Calculated properties

[r2SCAN molecular dynamics] reconstructed F-terminated amorphous SiO2, one impact of a neutral 35 eV Ar atom, polar angle 0°, aim 0.1 Å from highest Si, trajectory clearing F at 0.8 Å above the top by 0.89 Å and Si at 0.4 Å below the top by 0.10 Å, T_slab = 0 K, depth origin at the host's highest atom, positive downward (remark: one trajectory, not a mean; a learned potential made the glass): Ek(slab) after 1 fs = 0.00 eV, Ek(slab) after 6 fs = 0.00 eV, Ek(slab) after 11 fs = 0.04 eV, Ek(slab) after 16.4 fs = 1.91 eV, Ek(slab) after 17.5 fs = 3.43 eV, Ek(slab) after 23.9 fs = 14.26 eV